methylated amorphous SiO2 (a model of SiOCH), with 2.8 Si-CH3 and 1.4 OH per nm², carrying the product of Ru(chd)(CO)3 → Ru(chd)(CO)2* + CO, reaction Ru(chd)(CO)2* + H2 → RuH(CO)2(chd·H)* (and then RuC8H10O2 leaves to the gas), 1.45 nm² surface unit cell, gas-phase pressure of 10 Pa by transition-state theory on r2SCAN+rVV10 (remark: not checked against measurements; an upper limit; one patch of a glass that a learned potential made; the slab may have a lower form) => lg(r_net / s⁻¹) per site, competing pathways excluded, T = 150 °C -1.4, lg(r_net / s⁻¹) per site, competing pathways excluded, T = 250 °C -0.6, lg(r_net / s⁻¹) per site, competing pathways excluded, T = 350 °C -0.1, lg(r_net / s⁻¹) per site, competing pathways excluded, T = 450 °C 0.3
amorphous Al2O3 with 7.2 OH/nm², reaction CF3COOH → O2CCF3* + H*, 1.11 nm² surface unit cell, gas-phase pressure of 10 Pa by transition-state theory on r2SCAN+rVV10 (remark: this method missed its lab check on sticking probabilities; one patch of a glass that a learned potential made; other bonds change too; the product can fall back, so it assumes a further step that takes 1 s; the product is barely a minimum; the slab has a lower form; with estimated vibrations) => lg(r_net / s⁻¹) per site, competing pathways excluded, T = 150 °C -2.0, lg(r_net / s⁻¹) per site, competing pathways excluded, T = 250 °C -2.4, lg(r_net / s⁻¹) per site, competing pathways excluded, T = 350 °C -4.2, lg(r_net / s⁻¹) per site, competing pathways excluded, T = 450 °C -5.6
amorphous Si3N4 with 4.3 NH2 and 4.3 NH per 100 Å² of surface, reaction RuO4 → RuO4* (in which the surface's Si-N bond parts) at a full inhibitor layer of acetylacetone (enol) (bound by Hacac + NH2* → C5H7O2* + NH3; 3.4 per nm²), 1.16 nm² surface unit cell, gas-phase pressure of 10 Pa by transition-state theory on optB88-vdW//r2SCAN+rVV10 (remark: not checked against measurements; from a constrained structure, not a true saddle; its edge-sharing tetrahedra may be unusually reactive; one patch of a glass that a learned potential made; the final products' energy is unknown; the slab has a lower form; with estimated vibrations) => lg(r_net / s⁻¹) per site, competing pathways excluded, T = 150 °C -29.4, lg(r_net / s⁻¹) per site, competing pathways excluded, T = 250 °C -23.6, lg(r_net / s⁻¹) per site, competing pathways excluded, T = 350 °C -19.7
clean Ru(0001) surface, reaction [C2H2N3]H* + Ru(EtCp)2 → [C2H2N3]Ru(EtCp)* + EtCpH (Ru(EtCp)2 = bis(ethylcyclopentadienyl)ruthenium) at a full inhibitor layer of 1,2,4-triazole (bound by triazole → C2H3N3*; 3.8 per nm²), 1.57 nm² surface unit cell, gas-phase pressure of 10 Pa by transition-state theory on optB88-vdW//r2SCAN+rVV10 (remark: not checked against measurements; the product can fall back, so it assumes a further step that takes 1 s; with estimated vibrations) => lg(r_net / s⁻¹) per site, competing pathways excluded, T = 150 °C -25.7, lg(r_net / s⁻¹) per site, competing pathways excluded, T = 250 °C -23.4, lg(r_net / s⁻¹) per site, competing pathways excluded, T = 350 °C -19.7